Crystal  Symmetry  Case  Theory  Remark  Result
the reaction CH3CCC(CH3)O* → CH3CCCCH3* + O* on Co/Si-terminated CoSi2(110)  -  -  rev-vdW-DF2  this method missed its lab check; the saddle has no imaginary mode on a rigid slab  Ea from the adsorbed reactant 0.74 eV; saddle-point energy with respect to the gaseous reactant -2.37 eV
clean Ge(001)-2×1  -  reaction S (adatom) + Ge (top layer) → S (top layer) + Ge (adatom) (an adatom's exchange into the top layer), 2.56 nm² cell  transition-state theory on rev-vdW-DF2//r2SCAN+rVV10  not checked against measurements  log10 k (k in s⁻¹) at 300 °C 5.1; log10 k (k in s⁻¹) at 400 °C 6.3; log10 k (k in s⁻¹) at 500 °C 7.2
wurtzite AlN with Sr on 12.5% of the cation sites and Sn on 12.5% of the cation sites  -  stress-free, one quasi-random Al36Sr6Sn6N48 cell, uniform polarization reversal through the layered hexagonal structure  DFT-PBEsol  the same calculation in r2SCAN+rVV10 missed its lab check; real films switch at far lower fields  intrinsic switching field from the maximum slope of the energy path, forward 36.4 MV/cm; Ec,int from the path's maximum slope, backward direction 37.4 MV/cm
Si segregant at the N-terminated Ir(111)/WC-type TaN(0001) coincidence interface  -  one impurity atom per 1.02 nm², near-coincidence match of 16:13 surface cells, in-plane rotation 13.9°, misfit accommodated by straining TaN 2.7% and 2.7%  DFT (r2SCAN)  not checked against measurements; an idealized interface, with no sites tried inside the TaN; the fracture surfaces are metastable  E_seg^FS, solute from a bulk substitutional site in Ir to the TaN fracture surface (negative = binding) -1.01 eV
polar orthorhombic (Pca21) ZrO2 with La on 3.12% of the cation sites, Sc on 3.12% of the cation sites and compensating vacancies on 1.56% of the O sites  -  stress-free, one quasi-random Zr30LaScO63 cell  DFT (r2SCAN)  -  mean strain-clamped static permittivity, electronic plus ionic 26.4; static dielectric constant along the long a axis at fixed strain 22.5; b-axis static k value at fixed strain 27.5; polar-axis (c) static dielectric constant, strain-clamped 29.1
interstitial C near the interface of SiO2 on 4H-SiC(11-20)  -  4.6 Å into the amorphous SiO2 from interface 2, bonded to 1 O + 1 Si at charge +2, bonded to 1 O + 2 Si at charge -2  hybrid DFT (HSE06)  one site in one model; a metastable level; includes a wider rearrangement of the stack; this method missed its lab check  fixed-geometry +1 → 0 level above the valence-band edge of 4H-SiC 1.50 eV; Franck-Condon shift in the final state of the +1 → 0 charge transition 1.19 eV; ΔQ = (Σ mi ΔR_i²)^½ between charge states +1 and 0 1.9 amu^½ Å
a-InGaO (In:Ga = 3:1)  -  In atom (bonded to 6 O; 3.75 Å from the defect) at an O vacancy holding one H (charge -1; as H on metal; the missing O was bonded to 4 In; nearest metals In at 1.7 Å, In at 2.3 Å, In at 2.4 Å, In at 2.7 Å and In at 3.2 Å)  LAK on r2SCAN geometries  such values missed their lab check, which had only other elements; a learned potential made the glass; it may ionize in a larger cell; metals trap two of the electrons, and in HSE06 such forms are almost never as stable as charge +1  indium-115 quadrupolar coupling C_Q 174 MHz
reduced-density amorphous InGaZnO4 (ρ = 4.75 g cm⁻³)  -  Ga atom (bonded to 4 O; 2.35 Å from the defect) at two interstitial H from a split H2 (charge 0; as one H on metal and a hydroxyl; the metals nearest to either H are Zn at 1.9 Å, In at 1.9 Å, Ga at 2.4 Å, In at 2.5 Å and Zn at 3.2 Å)  DFT (r2SCAN)  not checked against measurements; a learned potential made the glass; with the core hole its sign may differ  initial-state ΔBE(Ga 1s) vs. the Ga mean in the defect-free film 0.66 eV; initial-state Ga 1s core-level binding energy shift relative to the same atom in the defect-free structure 0.84 eV
diamond-cubic germanium  -  N_Ge–Sn_Ge pair, μ_tot(q = +1) = 0 μB, μ_tot(q = 0) = 1 μB  DD-r2SCAN  depends on the cell's size; such barriers missed their lab check, and real ones can be far lower  Marcus activation energy for electron capture by the defect in charge state +1 1.38 eV; classical hole-capture energy barrier from the crossing of the configuration-coordinate curves, initial charge 0 0.35 eV; nonradiative hole capture barrier in the Marcus approximation, charge state 0 before capture 0.43 eV
β-gallium oxide  C2/m, #12  Va_O–Va_O pair, charge +1, spin 1/2, on the O site with 3 Ga at a mean 1.91 Å and the O site with 3 Ga at a mean 1.87 Å, about C1 symmetry, nucleus: Ga with 4 O at 1.83 to 1.91 Å, 5.79 Å from the atom with the most spin  hybrid DFT (HSE06)  this charge is never the stable one  nuclear quadrupole coupling constant (NQCC) of gallium-69 22.7 MHz; quadrupolar asymmetry parameter ηQ 0.31; Voronoi spin population of the atom 0.004 electrons; atomic s spin population ρs (PAW sphere) 0.002 electrons; p-orbital spin population in the atom's PAW sphere 0.002 electrons
hydroxylated m-HfO2(-111) slab with 2.3 singly coordinated and 2.3 bridge-bonded OH groups per nm² of surface  -  O atom (in C5CrO5; bonded to C; O-C 1.14 Å; one of 2 alike) of the adsorbed product of the step Cr(CO)6 → Cr(CO)5* + CO, surface coverage 0.76 nm⁻²  PBEsol ΔSCF on r2SCAN+rVV10 geometries  its lab check passed, but had no case like this; the product may have lower forms; less sure, as electrons probably drifted into a level that the hole pulls down  O 1s BE (vs. E_vac of the adsorbate-free surface, one-point calibration to experiment) 538.78 eV; binding energy offset of the oxygen 1s photoemission peak from the substrate's own peak 3.43 eV
disilicon dinitride oxide  -  primary N recoil, sinoite structure with c < b < a, coordination 3 Si, 200-atom supercell at 0 K, recoil ≈3° away from [001], 63° from the nearest bond vector, path missing the N atom 4.8 Å ahead by 0.2 Å, one trajectory with a 61.6 eV recoil  r2SCAN molecular dynamics  -  closest approach between any oxygen atom and any silicon atom in the cell 1.43 Å; shortest Si-Si interatomic distance in the supercell during the trajectory 2.04 Å
gas-phase ligand-exchange reaction SiH2I2 + BCl3 → SiHClI2 + BHCl2  -  -  CCSD(T)//ωB97X-D3(BJ)  not checked against measurements; its basis overbinds saddles with such heavy atoms, so the barrier is probably too low  ΔH‡ (298 K, singlet path, vs. separated reactants) 94.1 kJ mol⁻¹
vapor-phase conversion of TaI5 to Ta((CH3)3CNH)I4 by protonolysis with (CH3)3CNH2 (byproduct HI)  -  -  PBE0-D3(BJ)//ωB97X-D3(BJ)  the same calculation in ωB97M-V missed its lab check on activation energies  ΔH‡ (298 K, singlet path, vs. separated reactants) 31.3 kJ mol⁻¹
dehydroxylated α-quartz SiO2(0001) with siloxane bridges  -  etch step (*O)3SiF + H2O(g) → (*O)2SiF(OH) + *OH (H2O breaking the Si-O back bond; once the site has reacted with 1 HF), simulation box with 1.44 nm² in-plane area  r2SCAN+rVV10  -  interatomic distance between the newly bonded Si and O atoms in the product 1.62 Å; interatomic distance between the newly bonded O and H atoms in the product 0.97 Å
Mg3CdTe4  P-43m  P on Cd's site, an ordered alloy, with the pure elements as reservoirs  r2SCAN+rVV10 with HSE06 band edges  not checked against measurements  formation energy for EF in the middle of the band gap 3.13 eV; defect charge state q (EF at midgap) 1 e
Al4Sb3As  P-43m, #215  point defect Br_Sb, ordered alloy, chemical potentials referenced to the elemental phases  rev-vdW-DF2 with HSE06 band edges  not checked against measurements  formation energy for EF in the middle of the band gap 0.69 eV; defect charge state q (EF at midgap) 2 e
tungsten carbide  P-6m2, #187  vacancy-assisted Rh migration, replacing tungsten, with a tungsten-site vacancy as its partner  PBEsol on r2SCAN geometries  the same calculation in r2SCAN missed its lab check  activation energy of diffusion at a fixed vacancy concentration 3.44 eV
wurtzite aluminum nitride  P63mc, #186  Ge_Al–Va_Al pair, charge +1, spin 3/2, about Cs symmetry, nucleus: Al with 4 N at 1.87 to 1.89 Å, 1.88 Å from the atom with the most spin, mean of 2 alike  PBEsol on HSE06 geometries  the sign means little, as η is near 1  e²qQ/h of ²⁷Al -2.82 MHz
transition state of the gas-phase abstraction Co(acac)2 + CH3 → Co(CH3C(O)CHC(CH2)O)(acac) + CH4  -  quintet path; acac: acetylacetonate  ωB97X-D3(BJ)  -  bond-breaking C···H distance 1.29 Å; Mayer bond order of the breaking C–H bond 0.56; incipient C–H bond distance 1.41 Å; forming-bond C-H Mayer BO 0.49
reaction Ni(Me-amd)* → Ni* + Me-amd* on Si-terminated NiSi2(111) precovered with 15.6 Ni per nm²  -  1.15 nm² cell, Me-amd: N,N'-dimethylacetamidinate  rev-vdW-DF2  this method missed its lab check on clean surfaces' barriers; the saddle has no imaginary mode on a rigid slab; the clean surface was searched harder than the layer  change in apparent activation energy relative to the clean surface, both measured from the gas phase 0.30 eV
cubic gallium phosphide  -  N_P–Va_P pair, charge 0, spin 1/2, about C1 symmetry, nucleus: N with 4 Ga at 2.03 to 2.06 Å, part of the defect, 2.06 Å from the atom with the most spin  r2SCAN on HSE06 geometries  this charge is never the stable one  e²Qq/h (¹⁴N) -0.41 MHz; Voronoi spin population of the atom 0.078 electrons
isolated slab with 6 metal-atom layers built from bulk P21/c ZrO2 in the (001) orientation  -  (2×1) surface supercell, unpassivated, 2 Nd_Zr + 1 V_O per 54 Å², dopants in the top cation layer  PBEsol on r2SCAN+rVV10 geometries  not checked against measurements; includes a lasting rearrangement of the host  Nd solution energy with hexagonal Nd2O3 as source and monoclinic ZrO2 as sink -0.346 eV per Nd; ΔE_vac(doped) − ΔE_vac(undoped) with ΔE_vac taken as dopant-side face minus far face -1.80 eV
bare (111)-oriented copper surface  -  C atom (in CH3; bonded to 3 H, and to 3 Cu of the surface) of the adsorbed product of the step Pt(MeCp)Me3 → Pt(MeCp)Me2* + Me*, surface coverage 1.14 nm⁻²  PBEsol ΔSCF on r2SCAN+rVV10 geometries  its lab check passed, but had no case like this; the product may have lower forms  C 1s binding energy (referenced to the Fermi level, calibrated to one measured line) 283.89 eV
acetylacetone (enol) adsorbed on bare Si(111), with adatoms and rest atoms (2×2)  -  coverage 0.65 per nm², reacted: split into C5H7O2 (on Si) and H (on Si), 1 O-H bond opened  HSE06-D3//r2SCAN+rVV10  the same calculation in r2SCAN+rVV10 missed its lab check; other products may be lower  E_ads for reactive adsorption from the gas phase (negative if exothermic) -2.67 eV
a-InGaO (In:Ga = 1:2)  -  O atom (bonded to 1 In and 2 Ga; 3.42 Å from the defect) at an O vacancy (charge 0; the missing O was bonded to 2 In and 1 Ga; nearest metals In at 1.8 Å, Ga at 1.8 Å, In at 2.5 Å, Ga at 3.6 Å and Ga at 3.6 Å)  HSE06 on r2SCAN geometries  such values missed their lab check; a learned potential made the glass  electric quadrupole coupling constant C_Q of the O-17 nucleus 4.36 MHz
shorted FeCAP made of (111)-oriented Pca21 ZrO2 and Co(0001) electrodes  -  6-cation-plane film, Co (hcp) strained to match, abrupt contacts, single-domain state, P vs. cubic fluorite  r2SCAN+rVV10  the same calculation in HSE06 missed its lab check; an electrode reconstructed  EC − EF at the interface that the polarisation points away from 1.38 eV; electron SBH at the interface on the head side of the polarization vector 1.43 eV; p-type Schottky barrier with polarisation pointing away from the interface 2.99 eV; hole SBH at the interface on the head side of the polarization vector 2.94 eV
bare (110)-oriented tungsten surface  -  O atom (in C4H10O2P; bonded to P, and to W of the surface; accepting an H bond from O) of reacted BuPO3H2 (split into C4H10O2P (on W) and OH (on W)), surface coverage 0.67 nm⁻²  PBEsol ΔSCF on r2SCAN+rVV10 geometries  not checked against measurements; other products may be lower  core-level O 1s binding-energy shift (relative to O bonded to P in gaseous BuPO3H2, after adding the adsorbate-free surface's work function) -0.80 eV
free-standing SnO2 in the rutile structure (P42/mnm, (110) slab, thickness = 6 cation layers)  -  dopants in the second cation layer: 2 Al for Sn and 1 O vacancy in a bare 2×1 cell of 43 Å²  r2SCAN+rVV10  not checked against measurements  mean bond-vector displacement upon doping in cation plane 1 from the face nearest the dopants 0.09 Å; mean bond-vector displacement upon doping in cation plane 2 from the face nearest the dopants 0.55 Å; mean bond-vector displacement upon doping in cation plane 3 from the face nearest the dopants 0.07 Å; mean bond-vector displacement upon doping in cation plane 4 from the face nearest the dopants 0.01 Å; mean bond-vector displacement upon doping in cation plane 5 from the face nearest the dopants 0.00 Å; mean bond-vector displacement upon doping in cation plane 6 from the face nearest the dopants 0.01 Å
tetragonal lead titanate  -  point defect P_O, substitutional on Wyckoff letter c (multiplicity 2), titanium coordination number 2, mean neighbour distance 1.97 Å  DFT (r2SCAN)  -  Bader charge on P for defect charge state q = +7 3.27 e; Bader charge on P for defect charge state q = +6 2.91 e; Bader charge on P for defect charge state q = +5 2.37 e; Bader charge on P for defect charge state q = -1 -1.08 e
bilayer of GaSe-type Ga2SSe (S-Ga-Ga-Se from the bottom) on PtSe2 sliding from AbC AbbA to AbC BccB stacking  -  anion positions in capital letters, lowest plane first, strained to remove the lattice mismatch  optB86b-vdW  not checked against measurements  unit-cell parameter 3.696 Å; Δ(V_vac,top − V_vac,bottom) -78.5 mV; switchable out-of-plane polarization P_2D (half the absolute change in dipole per area) 0.348 pC/m
free-standing TiO2 in the rutile structure (P42/mnm, (100) slab, thickness = 6 cation layers)  -  2 by 2 cell, each surface having taken up 5 HF for every 54 Å²  one-shot HSE06 on r2SCAN+rVV10 orbitals and geometries  not checked against measurements; some molecules are loosely bound and turn easily; sensitive to the arrangement of H; one-shot gaps come out too wide in this compound; the k-mesh can miss a band edge  electron affinity from the bulk CBM, averaged over both surfaces 4.04 eV